| Formula | Symmetry | Theory | Result |
|---|---|---|---|
| CaCo(AsO₄)F | #15 | r²SCAN+U | m_h at 8° to [001] 5.5 m_e; m_h* (8° from a*) 34 m_e; hole effective mass along the b axis 36 m_e |
| Rb3Ag3MgBr8 | R-3m | r²SCAN+rVV10 | effective mass of holes in the a–b plane 2.1 m_e; c-axis hole mass m_h,c 6.0 m_e |
| Tb₂ErN₃ | #164 | r2SCAN meta-GGA | effective mass of holes in the a–b plane 0.46 m_e; c-axis hole mass m_h,c 0.48 m_e |
| ThH2I2 | R-3m | r²SCAN+rVV10 | effective mass of holes in the a–b plane 0.78 m_e; c-axis hole mass m_h,c 5.3 m_e |
| SrCa₂PuO₆ | #146 | r2SCAN meta-GGA | effective mass of holes in the a–b plane 44 m_e; c-axis hole mass m_h,c 20 m_e |
| BaSnF₆ | #166 | r2SCAN meta-GGA | effective mass of holes in the a–b plane 2.4 m_e; c-axis hole mass m_h,c 13 m_e |
| C₃₂H₃₄Cl₄O₆W₂ | #2 | r²SCAN+rVV10 | hole effective mass along a 34 m_e |
| PbCm₂Br₂ | #164 | r²SCAN+rVV10 | effective mass of holes in the a–b plane 0.73 m_e; c-axis hole mass m_h,c 17 m_e |